Simulation summary

compound  space group  case  functional  remark  result
atomic N adsorbed on bare anatase TiO2(101)  -  coverage of 0.86 nm⁻²  r²SCAN+rVV10  -  surface deformation energy 1.14 eV; interaction energy between the deformed adsorbate and the deformed surface -2.80 eV; nonlocal dispersion component of E_ads -0.09 eV; ΔZPE_ads 0.09 eV; harmonic wavenumber of the highest-frequency adsorbate mode 1137 cm⁻¹
H_ad–Re_Mo complex, free-standing 2H-phase MoTe2 single layer  -  -  HSE06 hybrid DFT  the same atoms are lower as another defect; such sites, shapes and spins missed their lab check  net magnetic moment from spin at q = +2 0.0 μ_B; d(Re–Te) to the nearest neighbour at q = +2 2.66 Å; Bader net charge on rhenium in charge state +2 0.12 e; d(H–Mo) to the nearest neighbour at q = +2 1.74 Å; z(H) − z(outer atomic plane), charge state q = +2 0.03 Å; Bader net charge on hydrogen in charge state +2 -0.21 e
zincblende GeSi  -  substitutional Ta impurity at the Ge site  G₀W₀@r²SCAN + r²SCAN relaxation energies  spin-orbit coupling matters here, and is left out; less sure for a partly filled d or f shell; a charge may not be stable; not converged with the cell's size; not checked against measurements  (1+/0) CTL above the VBM 0.15 eV
MgCl2 (10-14) surface  -  ligand transfer Cl* + Hhfac → hfac* + HCl, which hands hfac to a top Mg atom (originally bonded to 5 Cl), cell area 1.56 nm²  r²SCAN+rVV10  the saddle may be that of another motion  ZPVE correction to the activation barrier from the adsorbed state -0.11 eV; ZPE correction to the transition-state energy (vs. separated reactants) -0.11 eV
amorphous In-Ga-Zn-O (In:Ga:Zn = 2:1:3)  -  O atom (bonded to 3 In and 1 Zn; 3.04 Å from the defect) at an O vacancy (charge +2; the missing O was bonded to 1 In and 2 Zn; nearest metals Zn at 2.2 Å, Zn at 2.3 Å, In at 2.4 Å, Zn at 3.1 Å and In at 3.1 Å)  r2SCAN meta-GGA  such values missed their lab check; a learned potential made the glass  ¹⁷O quadrupolar coupling constant C_Q 2.30 MHz; η (EFG) 0.33
AlHI2* → AlHI* + I* on Al/Rh-terminated RhAl(110)  -  -  RPBE//rev-vdW-DF2  a bond is so stretched that an adsorbate may be little more than its pieces  activation barrier relative to the adsorbed reactant 0.10 eV
amorphous InGaZnO4 capped with amorphous Al2O3  -  Al atom (bonded to 4 O at 1.74 to 1.80 Å; 1.9 Å into the amorphous Al2O3 from the interface) in a stack  r²SCAN ΔSCF on HSE06 geometries  atoms' shifts narrowly missed their lab check; one small model of the interface; the frozen core made Al's shifts 12% off in test molecules  Al 2p chemical shift from the average binding energy in the bulk-like region of the amorphous Al2O3 0.01 eV
C  Fd-3m, no. 227  Sb substitutional, charge state +1, free-carrier scattering neglected, defect concentration 1 × 10²⁰ cm⁻³  r²SCAN + T-matrix and Boltzmann transport  this method missed its lab check on dopants that give free carriers  decrease in the lattice contribution to the thermal conductivity at room temperature 80 %; defect contribution to the thermal resistivity at room temperature 1.8 m K/kW